First-principles data

At the RPBE level, interstitial fluorine at the (211) twin boundary in C11b MoSi2 (one solute per 0.85 nm² of boundary area) (remark: not checked against measurements) shows a Rice-Wang strengthening energy per solute atom (positive = strengthening, negative = embrittling), solute in its most stable site on either fracture surface of -3.66 eV. According to B2GP-PLYP-D3(BJ)//ωB97X-D3(BJ), the gas-phase dissociative electron attachment e⁻ + BOCl → BCl + O⁻ (remark: not checked against measurements) has a thermochemical threshold Eth(0 K) of 6.90 eV. According to transition-state theory on ωB97M(2)//PBE0-D3(BJ), the gas-phase reaction SiCl3(NEtMe) → SiCl3(NHMe) + C2H4 (remark: not checked against measurements) has a lg(k∞/s⁻¹) at T = 200 °C of -20.8, a lg(k∞/s⁻¹) at T = 300 °C of -14.8 and a lg(k∞/s⁻¹) at T = 400 °C of -10.5. According to r2SCAN+rVV10, XeF2 adsorbed on bare TiN(111), ending in Ti (coverage 1.08 per nm², reacted: split into Xe (on Ti) and 2 × F (on Ti), 2 Xe-F bonds opened) (remark: the slab's magnetism is unchecked; the slab's magnetism is probably much exaggerated) has a shortest Xe(adsorbate)-Ti(surface) bond length of 3.21 angstrom and a shortest F(adsorbate)-Ti(surface) bond length of 2.13 angstrom. At the B3LYP-D4/C-PCM level, the intermediate in the aqueous cleavage of the Si-Ge bond of Si(OSiH3)(GeH3)2-GeH3 (a cluster model of SiGe under its native oxide) by HF (3 further explicit waters, etchant at 1 mol/L, associative path; at this point: adduct) shows a Si–Ge distance to the leaving group of 2.397 angstrom, a Si–F bond distance (new bond) of 1.815 angstrom and an angle subtended at the central atom by the added group and the leaving group of 87 deg. At the r2SCAN+rVV10 level, o-HfO2 (Pca2₁, polar) (epitaxially strained to the (111) plane of the polar phase at +1% biaxial strain, in its own lowest-energy orientation) shows a unit-cell volume per cation site of 33.49 Å^3 and a mean in-plane stress (tensile positive) of 3.9 GPa. At the HSE06 level, substitutional copper (CuGe) in Ge shows a nearest-neighbor Cu-Ge distance (charge state -1) of 2.29 angstrom, an off-centre displacement of the Cu atom at charge -1 of 0.02 angstrom, a nearest-neighbor Cu-Ge distance (charge state -2) of 2.29 angstrom, an off-centre displacement of the Cu atom at charge -2 of 0.03 angstrom, a nearest-neighbor Cu-Ge distance (charge state -3) of 2.27 angstrom and an off-centre displacement of the Cu atom at charge -3 of 0.08 angstrom. According to LDA, wurtzite-structure Al0.67Sc0.33N with 2.08% of its cation sites occupied by Lu (0 GPa, Al31Sc16LuN48 quasirandom supercell, single configuration, one polar domain) (remark: not checked against measurements) has a second-order elastic constant C11 of 306 GPa, a second-order elastic constant C12 of 158 GPa, a second-order elastic constant C13 of 142 GPa, a second-order elastic constant C33 of 181 GPa and a second-order elastic constant C44 of 102 GPa. At the detailed balance with unit sticking on optB88-vdW//rev-vdW-DF2 level, HCl* on Mo(110) (remark: the same calculation in rev-vdW-DF2 missed its lab check on binding energies; some starts fell apart, so it may be short-lived) shows a log10 k_des (s⁻¹) at 200 °C of 10.4, a log10 k_des (s⁻¹) at 300 °C of 11.0 and a log10 k_des (s⁻¹) at 400 °C of 11.3. According to r2SCAN+rVV10, the reaction Si-O + HBr → Si-Br + H-O of one molecule with one Si-O bond in hybrid organosilica glass (SiCOH) with CH2 substituted for one in four bridging oxygens (simulation cell Si32C16O48H32) (one site picked for a low-lying product, d(Si–O) = 1.62 Å, ∠Si–O–Si = 131°, attacked Si bound to 4 O, leaving O to 2 Si) (remark: the glass is a bond-switching model; the highest of 2 saddles; rough, as the saddle's unstable mode wasn't resolved) has a ZPE correction to the TS energy (relative to the gas-phase molecule and the empty glass) of 0.13 eV. At the PBEsol on rescaled r2SCAN geometries level, a suspended (11-20)-oriented film, 1.17 nm in thickness, of tungsten carbide (WC) (space group P-6m2) (8-layer slab) (remark: not checked against measurements) shows an excess energy with respect to bulk at 0 K of 0.462 eV atom⁻¹ and an excess energy per unit nominal surface area at 0 K of 4.17 J/m2. At the LDA level, antipolar o-Hf0.5Zr0.5O2 (Pbca) with 6.25% Ga cation substitution compensated by 1.56% vacancies on the O sublattice (lattice-matched to the polar phase's (001) plane under -3% biaxial strain, own minimum-energy orientation, cation disorder from a single Hf15Zr15Ga2O63 SQS) (remark: not checked against measurements) shows an energy above the polar Pca2_1 film of -75.4 meV per formula unit. At the CCSD(T)//ωB97X-D3(BJ) level, the TiH3⁻ + H dissociation channel of electron attachment to an isolated TiH4 molecule (remark: not checked against measurements) shows a thermochemical threshold Eth(0 K) of 1.27 eV. According to one-shot HSE06 on r2SCAN+rVV10 orbitals and geometries, a slab model of the tetragonal Hf0.5Zr0.5O2 (001) surface (P42/nmc, free-standing, 6 cation layers) (indexing cell 3.6 × 3.6 × 5.2 Å, alternate-plane Hf/Zr order, substitution per face: 1 NH for O per 26 Å²) (remark: not checked against measurements) has a surface formation energy (mean of both faces, relative to the crystal and free NH3 and H2O at 0 K) of 1.92 J/m2, a relative energy ΔE with the bulk m-phase (P21/c) and isolated NH3 and H2O at 0 K as reference states of 638.1 meV per cation, a bulk energy difference ΔE, parent phase minus monoclinic (P21/c) phase of 125.5 meV per cation and a reaction energy ΔE per replacement of O with NH on the pristine film, consuming NH3 and releasing H2O (negative if favourable) of 0.999 eV. At the r2SCAN-D4//ωB97X-D3(BJ) level, the gas-phase dissociation BH2Me → BH2 + CH3 (remark: not checked against measurements) shows a 0 K bond dissociation energy of 4.21 eV. At the r2SCAN-D4/SMD//B3LYP-D4 with 12 explicit outer waters level, the aqueous half-reaction [Co(OH)(H2O)5]²⁺ + H⁺ + e⁻ ⇌ [Co(H2O)6]²⁺ (remark: the method's mean absolute error on like measurements is 0.30 V) shows a standard reduction potential vs. SHE of 1.07 V.